We ran PET-OMat-S (machine-learned potential) on AlCo2 (space group Cmmm) and found that its bulk modulus is 170 GPa.
When Pd4Rb5K3S4Se4 (space group P1) is calculated with MACE-MPA-0+D3(BJ) (machine-learned potential), the bulk modulus is 31 GPa.
When Hg2Cu4SiGeS4Se4 (space group P1) is calculated with MACE-MPA-0 (machine-learned potential), the bulk modulus is 60 GPa.
We ran PBEsol on Pt3Ni2Pd4 (space group Fmm2) and found that its bulk modulus is 231 GPa.
We ran r2SCAN on LaCmCl6 (space group P-6) and found that its bulk modulus is 39 GPa.
We ran PET-OMat-S+D3(BJ) (machine-learned potential) on Cd2Si2SbPAs2 (space group C2) and found that its bulk modulus is 64 GPa.
We ran SevenNet-0 (machine-learned potential) on Zn2PdTa (space group P4/mmm) (remark: doubtful: it relaxed to a cell whose proportions differ from the given one's by over 8%) and found that its bulk modulus is 169 GPa.
When CoLuH3 (space group Cmcm) is calculated with MACE-MPA-0 (machine-learned potential), the bulk modulus is 119 GPa.
When Zr2Hf3S2Se8 (space group Cm) is calculated with MACE-MPA-0+D3(BJ) (machine-learned potential), the bulk modulus is 35 GPa.
When Zn5MgCd2Te8 (space group Cm) is calculated with PET-OMat-S (machine-learned potential), the bulk modulus is 39 GPa.
When Mo3NbN4 (space group P3m1) is calculated with PBEsol, the bulk modulus is 368 GPa.
We ran PBEsol on Rh2Ti2AsP (space group P-4m2) and found that its bulk modulus is 181 GPa.
When Al4Cu5Co (space group C2/m) is calculated with PET-OMat-S (machine-learned potential), the bulk modulus is 120 GPa.
When Zn4RhCo7B4 (space group P1) is calculated with PET-OMat-S (machine-learned potential), the bulk modulus is 182 GPa.
When GaAgPtMg (space group F-43m) is calculated with PBEsol, the bulk modulus is 127 GPa.
We ran PET-OMat-S (machine-learned potential) on RhLaSi2 (space group Cmcm) and found that its bulk modulus is 107 GPa.